We ran PBEsol on a (10-10) slab of MgSc3In2 [No. 164] (4.3 Å thick film) and found that its surface energy γ is 1.32 J m⁻². When Ti2Mo [I4/mmm] is calculated with LDA, the D(E) averaged from about 0.2 eV below to about 0.2 eV above E_F is 1.673 states/eV per atom and the mean carrier speed at the Fermi energy is 2.565 10⁵ m/s. When an antimony-on-phosphorus substitution (SbP) in CsPO2H2 [No. 62] (1/8 substitution) is calculated with r2SCAN+rVV10, the substitution energy E_sub is 4.24 eV. When TiSnSe2Te2 [No. 10] is calculated with LDA, the D(E) averaged from about 0.4 eV below to about 0.4 eV above E_F is 0.485 states/eV per atom. When a (110) slab of Ti3SiO [No. 63] (11.9 Å thick film) is calculated with r2SCAN, the surface energy γ is 2.16 J m⁻². When CdAl4Sb3AsSe [No. 6] is calculated with HSE06 (remark: doubtful: it includes the strain energy of another functional's geometry), the heat of formation is -0.44 eV atom⁻¹. We ran LDA on a neutral H vacancy in Mg2FeH6 [Fm-3m] (36-atom cell) and found that its total spin magnetic moment of the cell is 0.973 Bohr magnetons and its largest on-site spin moment is 0.511 Bohr magnetons. We ran HSE06 on the (110) surface of Rh2ZnB [Cmcm] (5.6 Å film) and found that its E_vac − E_F is 4.18 eV. We ran HSE06 on a (100) slab of SrMgSn [No. 62] (8.1 Å thick film) (remark: doubtful: it includes the strain energy of another functional's geometry) and found that its surface energy γ is 0.97 J m⁻². We ran HSE06 on neutral strontium on the yttrium site (SrY) in Sr3Mg4Y [No. 123] (relative to the pure elements, supercell of 32 atoms) (remark: doubtful: it includes the strain energy of another functional's geometry) and found that its defect formation enthalpy ΔH_f is 0.23 eV. When the (100) surface of Cu3In [I4/mmm] (9.5 Å film) is calculated with BEEF-vdW, the E_vac − E_F is 4.52 eV. When SmCoSb2 [No. 129] is calculated with vdW-DF2, the D(E) averaged from about 0.2 eV below to about 0.2 eV above E_F is 1.705 states/eV per atom, the spin polarisation in the vicinity of the Fermi level is 72.59 % and the largest on-site spin moment is 5.370 Bohr magnetons. We ran OFR2 on Mg2IrAl3 [No. 194] and found that its D(E) averaged from about 0.4 eV below to about 0.4 eV above E_F is 0.392 states/eV per atom. When a (110) slab of In3Se2S2 [No. 12] (7.4 Å thick film) is calculated with PBEsol+D3(BJ), the D(E) averaged from about 0.2 eV below to about 0.2 eV above E_F is 0.418 states/eV per atom. When a (110) slab of Cd2SnO4 [No. 55] (9.7 Å thick film) is calculated with HISS, the theoretical E_g is 2.13 eV. When a silver-on-titanium substitution (AgTi) in D022 TiAl3 (1/16 substitution) is calculated with optB88-vdW (remark: doubtful: it includes the strain energy of another functional's geometry), the substitution energy E_sub is 2.02 eV. When a neutral La vacancy (site 1 of 2) in La8Si5As [I-4] (28-atom cell) is calculated with r2SCAN, the average outward displacement of the defect's nearest neighbors is 0.004 Å and the largest atomic shift in the host crystal is 0.419 Å. We ran PET-OMat-S (machine-learned potential) on Mg2YAu2 [No. 139] and found that its wavenumber of the lowest-lying optical phonon at the Brillouin zone centre (negative if imaginary) is 61.93 cm-1. We ran r2SCAN+D3(BJ)-ATM on a neutral sulfur monovacancy (VS) (site 5 of 8) in BeCdZn2S4 [No. 8] (relative to the pure elements, supercell of 32 atoms) (remark: doubtful: it includes the strain energy of another functional's geometry) and found that its defect formation enthalpy ΔH_f is 3.03 eV. When the (11-20) surface of SrCaCu2P2 [P-3m1] (4.0 Å film) is calculated with HISS, the theoretical E_g is 1.76 eV. When a neutral strontium monovacancy (VSr) (8-fold site) in Sr2As [No. 139] (calculated in a cell of 30 atoms) is calculated with HSE06 (remark: doubtful: the moment doesn't fit the electron count, so bands are partly filled on this k-mesh), the theoretical E_LUMO − E_HOMO is 0.000 eV, the total spin magnetic moment of the cell is 1.5 Bohr magnetons and the largest on-site spin moment is 0.054 Bohr magnetons. We ran SG4 on a (10-10) slab of Hf3PtAl3Ge2 [No. 189] (5.9 Å thick film) and found that its E_vac − E_F is 3.50 eV. We ran BEEF-vdW on the (100) surface of LaNiSiN [P4/nmm] (5.7 Å film) and found that its E_vac − E_F is 3.33 eV. We ran HSE06+D3 on a sheet of InSiTe3 [P-31m] (1 layer) and found that its theoretical lowest direct bandgap is 1.538 eV.